crystal, case, method, remark, result
"bare cubic TaN(100), distorted", "reaction Ta(NMe2)5 → Ta(NMe2)4* + NMe2* (Ta(NMe2)5 = pentakis(dimethylamido)tantalum) at a full inhibitor layer of acetic acid (bound by AcOH → C2H3O2* + ½ H2; 5.2 per nm²), less one molecule per cell,, 1.54 nm² cell, gas at 10 Pa", transition-state theory on rev-vdW-DF2//r2SCAN+rVV10, "not checked against measurements; a product has no bond to the surface, and might desorb; from a constrained structure, not a true saddle; its electronic state is in doubt; the ideal slab's distortion is peculiar to this cell; the product can fall back, so it assumes a further step that takes 1 s; with estimated vibrations", "log10 of the net rate per site in s⁻¹, ignoring competing reactions (150 °C) -17.8; log10 of the net rate per site in s⁻¹, ignoring competing reactions (250 °C) -15.5; log10 of the net rate per site in s⁻¹, ignoring competing reactions (350 °C) -14.4"
"amorphous WO3 with 4.1 OH per nm² (a model of tungsten's native oxide), carrying the product of O-H* + MoOCl4 → O-MoOCl3* + HCl", "H2 adsorbed, 1.46 nm² cell", rev-vdW-DF2//r2SCAN+rVV10, not checked against measurements; one patch of a glass that a learned potential made; the precursor's own reaction is doubtful; the reference surface relaxed to a lower form, molecular adsorption energy (negative if bound) -0.11 eV
clean Mo(110) surface, "reaction [C4H9O3P]H* + MoF6 → [C4H9O3P]MoF5* + HF at a full inhibitor layer of butylphosphonic acid (bound by BuPO3H2 → PC4H10O3* + ½ H2; 5.9 per nm²), in-plane cell area 1.54 nm², pressure of the gas 10 Pa", transition-state theory on r2SCAN+rVV10, "not checked against measurements; each molecule is taken to wait as the bound ion; from a constrained structure, not a true saddle; its electronic state is in doubt; the adsorbed precursor is ionized, so this holds only at about one per cell; the final products' energy is unknown; with estimated vibrations", "log10 of the net rate per site in s⁻¹, ignoring competing reactions (250 °C) -29.0; log10 of the net rate per site in s⁻¹, ignoring competing reactions (400 °C) -20.7; log10 of the net rate per site in s⁻¹, ignoring competing reactions (550 °C) -16.7"
amorphous Ta2O5 (4.7 OH·nm⁻²) following chemisorption of Mo(cht)(CO)3 as Mo(cht)(CO)2* + CO, "reaction Mo(cht)(CO)2* + H2 → Mo(cht)(CO)(H2)* + CO, in-plane cell area 1.27 nm², pressure of the gas 10 Pa", transition-state theory on HSE06-D3(BJ)//r2SCAN+rVV10, not checked against measurements; one patch of a glass that a learned potential made; the ligand could probably leave far faster unaided; the slab has a lower form; with estimated vibrations, "log10 of the net rate per site in s⁻¹, ignoring competing reactions (150 °C) -14.2; log10 of the net rate per site in s⁻¹, ignoring competing reactions (250 °C) -10.2; log10 of the net rate per site in s⁻¹, ignoring competing reactions (350 °C) -7.6; log10 of the net rate per site in s⁻¹, ignoring competing reactions (450 °C) -5.6"
GaN(0001) with θ(OH) = 0.75 and θ(H2O) = 0.25 per top-layer Ga atom, "reaction O-H* + MoCl5 → O-MoCl4* + HCl, in-plane cell area 1.05 nm², pressure of the gas 10 Pa", transition-state theory on optB88-vdW//r2SCAN+rVV10, "r2SCAN+rVV10 missed its lab check on sticking probabilities; a higher saddle may lie on the way; a lower, reacted state exists; includes a surface proton's move; other bonds change too; the polar slab has an unscreened field; the slab has a lower form", Arrhenius activation energy of the reaction from the adsorbed state (250 °C) 1.10 eV; log10 of the rate constant of the reaction from the adsorbed state in s⁻¹ (250 °C) 1.9
"amorphous Si3N4 with 4.3 NH2 and 4.3 NH per nm², carrying the product of Ru(PhEt)(Et-chd) → Ru(PhEt)* + Et-chd", "reaction Ru(PhEt)* + H2 → RuH(PhEt·H)*, in-plane cell area 1.16 nm², pressure of the gas 10 Pa", transition-state theory on optB88-vdW//r2SCAN+rVV10, not checked against measurements; a lower path may exist; a spin crossing wasn't calculated; includes a rearrangement of the surface; its edge-sharing tetrahedra may be unusually reactive; its electronic state is in doubt; one patch of a glass that a learned potential made; the precursor's own reaction is doubtful; the reference surface relaxed to a lower form; the slab has a lower form; the surface rearranged as it relaxed, log10 of the rate constant of the reaction from the adsorbed state in s⁻¹ (250 °C) 8.6
"Si(100)-(2×1), with one H on each dimer atom", "H2O adsorbed on a full inhibitor layer of butylphosphonic acid (bound by BuPO3H2 + H* → PC4H10O3* + H2; 5.1 per nm²), 1.18 nm² cell, gas at 10 Pa", transition-state theory on optB88-vdW//r2SCAN+rVV10, r2SCAN+rVV10 missed its lab check on layers' densities and losses, "log10 of the equilibrium fractional coverage by the intact molecule, ignoring reactions (250 °C) -8.3"
clean W(110) surface, "reaction MoCl5 → MoCl4* + Cl* at a full inhibitor layer of pinacolborane (bound by HBpin → BC6H12O2* + ½ H2; 2.7 per nm²), 1.48 nm² surface unit cell", optB88-vdW//r2SCAN+rVV10, "not checked against measurements; from a constrained structure, not a true saddle; the inhibitors move aside, over an unknown barrier; the top may be a constrained point on the way into the layer", "transition-state energy (relative to the separated reactants) -0.77 eV; shift of the transition-state energy by the inhibitor (inhibited less uninhibited surface, each at its best site) 5.23 eV"
clean Cu(111) surface, "reaction CoCp(CO)2 → Co(C5H5)(CO)* + CO* (CoCp(CO)2 = dicarbonyl(cyclopentadienyl)cobalt) at a full inhibitor layer of acetic acid (bound by AcOH → C2H3O2* + ½ H2; 6.7 per nm²), less one molecule per cell,, 1.48 nm² surface unit cell", r2SCAN+rVV10, "the inhibitors move aside, over an unknown barrier", Bader charge of the reacting Co atom at the transition state 0.90 e; Bader charge of the reacting C atom at the transition state 0.88 e
amorphous SiO2 film surface with an areal OH density of 4.1/nm², "dicobalt hexacarbonyl tert-butylacetylene adsorbed on a full inhibitor layer of (dimethylamino)trimethylsilane (bound by SiMe3(NMe2) + H* → SiC3H9* + C2H7N; 2.8 per nm²), less one molecule per cell,, 1.45 nm² surface unit cell", transition-state theory on HSE06-D3(BJ)//r2SCAN+rVV10, not checked against measurements; one patch of a glass that a learned potential made; the slab has a lower form; with estimated vibrations, Arrhenius activation energy of molecular desorption (250 °C) 0.83 eV; log10 of the rate constant of molecular desorption in s⁻¹ (150 °C) 9.0; log10 of the rate constant of molecular desorption in s⁻¹ (250 °C) 10.9; log10 of the rate constant of molecular desorption in s⁻¹ (350 °C) 12.2
clean Ru(0001) surface, "reaction MoOCl4 → MoCl4* + O*, 1.01 nm² surface unit cell", RPBE//r2SCAN+rVV10, not checked against measurements, "reaction energy (from the separated reactants to the adsorbed products, with the surface annealed) -2.14 eV"
bare TiN(100) surface, "tris(methylcyclopentadienyl)yttrium adsorbed, 1.16 nm² surface unit cell", optB88-vdW//r2SCAN+rVV10, not checked against measurements, molecular adsorption energy (negative if bound) -1.16 eV
amorphous HfO2 film surface with an areal OH density of 6.7/nm², "reaction O-[C3H9Si]* + Y(MeCp)3 → O-Y(MeCp)2* + [C3H9Si]MeCp (Y(MeCp)3 = tris(methylcyclopentadienyl)yttrium) at a full inhibitor layer of (dimethylamino)trimethylsilane (bound by SiMe3(NMe2) + H* → SiC3H9* + C2H7N; 2.5 per nm²), in-plane cell area 1.19 nm², pressure of the gas 10 Pa", transition-state theory on rev-vdW-DF2//r2SCAN+rVV10, "not checked against measurements; from a constrained structure, not a true saddle; one patch of a glass that a learned potential made; with estimated vibrations", log10 of the rate constant of the reaction from the adsorbed state in s⁻¹ (250 °C) -24.7
wurtzite CoO(0001) with 5.7 bridging OH per nm² (a model of native cobalt oxide), "reaction O-H* + Ru(EtCp)2 → O-Ru(EtCp)* + EtCpH (Ru(EtCp)2 = bis(ethylcyclopentadienyl)ruthenium) at a full inhibitor layer of (dimethylamino)trimethylsilane (bound by SiMe3(NMe2) + H* → SiC3H9* + C2H7N; 2.8 per nm²), less one molecule per cell,, in-plane cell area 1.40 nm², pressure of the gas 10 Pa", transition-state theory on HSE06-D3(BJ)//r2SCAN+rVV10, not checked against measurements; with estimated vibrations, "log10 of the net rate per site in s⁻¹, ignoring competing reactions (150 °C) -24.1; log10 of the net rate per site in s⁻¹, ignoring competing reactions (250 °C) -19.7; log10 of the net rate per site in s⁻¹, ignoring competing reactions (350 °C) -16.7"
amorphous InGaZnO4 film surface with an areal OH density of 6.9/nm², "reaction HfCp(NMe2)3 → Hf(C5H5)(NMe2)2* + NMe2* (with further changes of bonds; HfCp(NMe2)3 = (cyclopentadienyl)tris(dimethylamido)hafnium), 1.16 nm² surface unit cell", r2SCAN+rVV10, one patch of a glass that a learned potential made; other bonds change too; the slab has a lower form, length of the new Hf-O bond in the product 2.09 Å; length of the new N-Ga bond in the product 2.13 Å
amorphous Al2O3 film surface with an areal OH density of 7.2/nm², "reaction [C8H17O3P]H* + MoCl5 → [C8H17O3P]MoCl4* + HCl at a full inhibitor layer of octylphosphonic acid (bound by OctPO3H2 → OctPO3H2*; 4.5 per nm²), less one molecule per cell,, 1.11 nm² surface unit cell", rev-vdW-DF2//r2SCAN+rVV10, "not checked against measurements; from a constrained structure, not a true saddle; one patch of a glass that a learned potential made; the products lie above the transition state; the reference layer relaxed to a lower form; the slab has a lower form", transition-state energy (relative to the separated reactants) -0.49 eV
"bare Cu(111) vs. methylated amorphous SiO2 standing in for SiOCH, σ(Si-CH3) = 2.8 nm⁻², σ(OH) = 1.4 nm⁻²", "initial uptake of bis(acetylacetonato)dicarbonylruthenium with no inhibitor, precursor gas at 10 Pa", transition-state theory on optB88-vdW//r2SCAN+rVV10 (no better than guessing on published processes), "r2SCAN+rVV10 missed its lab check on sticking probabilities; first steps on ideal surfaces, not a film's selectivity; one patch of a glass that a learned potential made; the limits are for a further step that takes 1 s or no time; the slab may have a lower form; this approach missed its lab check on selectivity; uptake on Cu(111) may be too high", lower limit of log10 of the uptake rate on Cu(111) over that on SiOCH (150 °C) 6.2; lower limit of log10 of the uptake rate on Cu(111) over that on SiOCH (250 °C) 4.5; lower limit of log10 of the uptake rate on Cu(111) over that on SiOCH (350 °C) 1.7; upper limit of log10 of the uptake rate on Cu(111) over that on SiOCH (150 °C) 8.9; upper limit of log10 of the uptake rate on Cu(111) over that on SiOCH (250 °C) 7.9; upper limit of log10 of the uptake rate on Cu(111) over that on SiOCH (350 °C) 7.4
amorphous MoO3 with 4.1 × 10¹⁴ OH/cm² (model of Mo native oxide), "tricarbonyl(trimethylenemethane)ruthenium adsorbed on a full inhibitor layer of ethanol (bound by EtOH + OH* → C2H5O* + H2O; 3.4 per nm²), 1.46 nm² surface unit cell", transition-state theory on HSE06-D3(BJ)//r2SCAN+rVV10, not checked against measurements; one patch of a glass that a learned potential made; with estimated vibrations, Arrhenius activation energy of molecular desorption (250 °C) 0.65 eV; log10 of the rate constant of molecular desorption in s⁻¹ (150 °C) 9.8; log10 of the rate constant of molecular desorption in s⁻¹ (250 °C) 11.3; log10 of the rate constant of molecular desorption in s⁻¹ (350 °C) 12.3
clean Co(0001) surface, "tetraisopropoxohafnium adsorbed, in-plane cell area 1.47 nm², pressure of the gas 10 Pa", transition-state theory on optB88-vdW//r2SCAN+rVV10, not checked against measurements, "log10 of the equilibrium fractional coverage by the intact molecule, ignoring reactions (250 °C) 0.0"
"H-capped germanium (100)-(2×1) surface, one H on each atom of the dimers", "reaction Ge-H* + RuO4 → Ge-(RuO4·H)*, 1.28 nm² surface unit cell", r2SCAN+rVV10, this method missed its lab check on barriers; a lower path may exist; an electron probably moves on adsorption; the path was followed in a higher electronic state, activation barrier (from the adsorbed state) 0.17 eV
clean Rh(111) surface, "reaction RuO4 → RuO3* + O*, in-plane cell area 0.99 nm², pressure of the gas 10 Pa", transition-state theory on r2SCAN+rVV10, this method missed its lab check on sticking probabilities; a higher saddle may lie on the way; a lower path may exist; r2SCAN+rVV10's magnetism here may be an artefact, log10 of the reverse rate constant in s⁻¹ (250 °C) 4.2; log10 of the reaction probability per collision (250 °C) 0.0
"clean NiSi(010) facet (space group No. 62 in the Pnma setting, shortest lattice vector b)", "reaction RuCp2 → C10H9Ru* + H* (by C-H scission; RuCp2 = bis(cyclopentadienyl)ruthenium), in-plane cell area 1.13 nm², pressure of the gas 10 Pa", transition-state theory on optB88-vdW//r2SCAN+rVV10, r2SCAN+rVV10 missed its lab check on sticking probabilities; a higher saddle may lie on the way; assumes that the H is carried off; crowded by its periodic images; the adsorbed molecule has a nearly broken bond; the slab has a lower form; with estimated vibrations, "log10 of the net rate per site in s⁻¹, ignoring competing reactions (150 °C) -3.6; log10 of the net rate per site in s⁻¹, ignoring competing reactions (250 °C) -0.6; log10 of the net rate per site in s⁻¹, ignoring competing reactions (350 °C) 1.5; log10 of the net rate per site in s⁻¹, ignoring competing reactions (450 °C) 2.9"
rutile SnO2(110) bearing 4.7 on-top (terminal) OH and 4.7 bridging OH per square nanometre, "reaction Ru(tmm)(CO)3 → Ru(tmm)(CO)2* + CO (Ru(tmm)(CO)3 = tricarbonyl(trimethylenemethane)ruthenium) at a full inhibitor layer of (dimethylamino)trimethylsilane (bound by SiMe3(NMe2) + H* → SiC3H9* + C2H7N; 2.3 per nm²), less one molecule per cell,, 1.29 nm² surface unit cell", r2SCAN+rVV10, an unconfirmed saddle; sensitive to the slab's thickness, Bader charge of the reacting O atom at the transition state -1.25 e; Bader charge of the reacting Ru atom at the transition state 0.88 e; Bader charge of the reacting C atom at the transition state 1.10 e